Simulation summary

1. Hf3Nb3SnSb [R3, No. 146]: PET-OMat-S (machine-learned potential) (remark: without LO-TO splitting) ω_max(Γ) 217 cm⁻¹